With rev-vdW-DF2, we obtain for an antiparallel bilayer of GaS on H-MoTe2 in AbA AccA stacking (sites lettered from the bottom, anions in capitals, strained to a common lattice) (remark: not checked against measurements; sensitive to the choice of valence shells) an energy relative to AbA BaaB stacking of 70.78 meV per unit cell and an interlayer gap Δz between the interfacial atomic planes of 3.934 Å. Calculations on a bilayer of GaSe-type Ga2SSe (Se-Ga-Ga-S from the bottom) on H-MoTe2 in AbA AccA stacking (sites labeled bottom to top, uppercase for anions and lowercase for cations, strained to the same lattice parameter) with DFT-LDA (remark: not checked against measurements) yield an energy relative to AbA BaaB stacking of 71.45 meV per unit cell, an interlayer gap Δz between the interfacial atomic planes of 3.952 Å and an electrostatic potential offset between vacuum plateaus (top minus bottom) of -217.0 mV. Calculations on an antiparallel bilayer of GaSe-type AlS on H-MoTe2 in AbA AccA stacking (sites lettered from the bottom, anions in capitals, strained to a common lattice) with rev-vdW-DF2 (remark: not checked against measurements; sensitive to the choice of valence shells) yield an energy relative to AbA BaaB stacking of 67.86 meV per unit cell and an interlayer gap Δz between the interfacial atomic planes of 3.927 Å.